r2SCAN meta-GGA run on rhombohedral Co4NiAl3 [R3m] (remark: doubtful) finished: volume = 12.1 Å³/atom
r2SCAN+D3(BJ) run on monoclinic BiSbSeTe2 [P2/m] finished: volume = 32.0 Å³/atom